Simulation summary

formula & case & functional & remark & C_Q(⁷¹Ga) [MHz] & quadrupolar asymmetry parameter η$_Q$ \\
\hline
InGaZnO$_4$ (amorphous, quench rate = 270 K/ps) & Ga atom (bonded to 4 O; 3.05 Å from the defect) at an O vacancy (charge +2; the missing O was bonded to 2 In and 2 Zn; nearest metals Zn at 1.6 Å, Zn at 1.9 Å, In at 2.5 Å, In at 2.6 Å and Ga at 3.0 Å) & DFT (r2SCAN) & such values missed their lab check; a learned potential made the glass; includes a lasting rearrangement of the glass & 12.6 & 0.85 \\